Computed values

r2SCAN+D3(BJ) run on cyclododecasulfur (S), (010) plane strained biaxially by +0.8% finished: strain-induced change in total energy = 0.031 meV atom⁻¹, average in-plane stress (tensile positive) = 0.166 GPa
PET-MAD-S 1.6 (machine-learned potential) run on Ag2Mo2O7 [P-1], +2% biaxial strain in the (100) plane finished: strain-induced change in total energy = 2.325 meV atom⁻¹, average in-plane stress (tensile positive) = 1.381 GPa
rigid-ion Morse (force field) run on orthorhombic ZrCaO3, (010) plane strained biaxially by +0.8% finished: strain-induced change in total energy = 2.082 meV atom⁻¹, average in-plane stress (tensile positive) = 3.177 GPa
PET-OMat-S (machine-learned potential) run on orthorhombic Ni3CoZr2Ge3 [Amm2, no. 38], (001) plane strained biaxially by -1% finished: strain-induced change in total energy = 2.691 meV atom⁻¹, average in-plane stress (tensile positive) = -2.984 GPa
PET-OMAD-S (machine-learned potential) run on stannite SnHgCu2Se4, (001) plane strained biaxially by +1.2% finished: strain-induced change in total energy = 1.099 meV atom⁻¹, average in-plane stress (tensile positive) = 0.607 GPa
optPBE-vdW run on TlSe-type In0.5Ga0.5Se [I4/mcm, no. 140], (001) plane strained biaxially by +3.6% finished: strain-induced change in total energy = 10.13 meV atom⁻¹, average in-plane stress (tensile positive) = 1.619 GPa
AM05 run on cubic CsPbCl3 [Pm-3m], +1% biaxial strain in the (001) plane finished: strain-induced change in total energy = 0.979 meV atom⁻¹, average in-plane stress (tensile positive) = 0.535 GPa
DFT-r2SCAN run on Mg2Ir2Ga3 [C2/m], +2.4% biaxial strain in the (001) plane, other dimensions held (remark: doubtful) finished: strain-induced change in total energy = 11.75 meV atom⁻¹